Calculated properties

- Hf₂ZrTa₄N₈ (hafnium zirconium tantalum nitride) (space group #10): PBEsol density 12.49 g/cm³, energy above competing phases 56 meV/atom, states at Fermi level 0.07 per eV per atom
- Ca-Ir-Al compound Ca₂Ir₂Al (space group #15): r2SCAN density 7.83 g/cm³, energy above competing phases -40 meV/atom, cohesive energy 5.08 eV/atom, states at Fermi level 0.48 per eV per atom
- wurtzite CuI (space group P63mc): r2SCAN+rVV10 density 5.91 g/cm³, energy above competing phases 28 meV/atom, cohesive energy 2.96 eV/atom [expt.: CuI (F-43m): density 5.63 g/cm³ (298 K), cohesive energy 125 kcal/mol (thermochemical cycle)]
- YbAl26B54 (space group P6/mmm): r2SCAN density 3.49 g/cm³, cohesive energy 5.37 eV/atom, states at Fermi level 0.12 per eV per atom
- ordered Mg₀.₂₅Zn₀.₇₅Te (space group #121): r2SCAN+rVV10 density 5.16 g/cm³, energy above competing phases 14 meV/atom, cohesive energy 2.75 eV/atom
- V₂C (vanadium carbide) (space group #164): r2SCAN density 5.86 g/cm³, energy above competing phases 12 meV/atom, cohesive energy 6.21 eV/atom, states at Fermi level 0.35 per eV per atom [expt.: density 5.75 g/cm³ (Mo2C type, x-ray)]
- ordered In₀.₂Al₀.₈P (space group #36): r2SCAN density 2.92 g/cm³, energy above competing phases 8 meV/atom, cohesive energy 4.03 eV/atom
- BeB₁₂H₁₂ (space group #148): r2SCAN density 1.13 g/cm³, energy above competing phases -97 meV/atom, cohesive energy 4.45 eV/atom
- β-Ga2Se3 (space group Cc): r2SCAN density 4.95 g/cm³, energy above competing phases -21 meV/atom, cohesive energy 3.36 eV/atom [expt.: Ga2Se3 (phase not stated): cohesive energy 3.37 eV per atom (heats of formation)]
- Mn₂FeCo₃Si₂ (manganese iron cobalt silicide) (space group #224): r2SCAN density 7.66 g/cm³, energy above competing phases 44 meV/atom, cohesive energy 4.72 eV/atom, states at Fermi level 0.45 per eV per atom
- ScAl (space group Cmcm): r2SCAN density 2.97 g/cm³, energy above competing phases 38 meV/atom, cohesive energy 4.25 eV/atom, states at Fermi level 0.64 per eV per atom
- sodalite-type Sr₄Al₆WO₁₆ (space group #217): r2SCAN density 3.65 g/cm³, energy above competing phases 22 meV/atom, cohesive energy 6.25 eV/atom